Formula; Space group; Case; Theory; Remark; Isotropic hyperfine parameter a for ¹¹B [MHz]; A_dip(¹¹B) (A∥ = A_iso + 2A_dip) [MHz]
h-BN; P63/mmc; C on B's site next to interstitial H, at the measured lattice, charge +1, spin 1/2, about C3v symmetry, nucleus: B with 3 N at 1.44 to 1.46 Å, 4.59 Å from the atom with the most spin, mean of 3 alike; r2SCAN on HSE06 geometries; "this charge is never the stable one; in a test radical the isotropic part was over 25% off the all-electron value"; -1.75; 0.35